1. Na3NiMn3S8 in R-3m: r2SCAN mean Bader charge on sodium atoms 0.85 e, mean Bader charge on nickel atoms 0.82 e, mean Bader charge on manganese atoms 1.36 e, mean Bader charge on sulfur atoms -0.93 e
2. La3Pt7Ag2 in R-3m: r2SCAN reflectivity at 450 nm 53 %, reflectivity at 550 nm 57 %, reflectivity at 633 nm 59 %, reflectivity at 650 nm 58 %
3. NH4Li(NH3)4PNH2S3·NH3 in P-1: r2SCAN+rVV10 K/μ 2.02, speed of sound (longitudinal) 4.28 km/s, transverse speed of sound 2.34 km/s, Debye sound velocity vD 2.61 km/s, characteristic Debye temperature Θ 368 K, minimum phonon thermal conductivity 1.1 W m⁻¹ K⁻¹
4. SrLa2Zn3 in P4/mmm: r2SCAN real part of the dielectric constant at a wavelength of 633 nm -6.0, absorptive part ε2 of the complex permittivity for 633 nm light 18
5. Li8Fe4O11 in P1: r2SCAN+U formation energy relative to the convex hull 31 meV per atom, calculated density 3.58 g/cm³
6. RuIrGaSi in F-43m: r2SCAN cell volume per atom 13.1 A^3/atom
7. Ba2Pt3CuGe4 in P-4m2: r2SCAN Fermi-level density of states 0.51 per eV per atom
8. LaPt2GaAl in P4/nmm: r2SCAN λ at the reflectance dip 390 nm, reflectance R(λ_dip) 37 %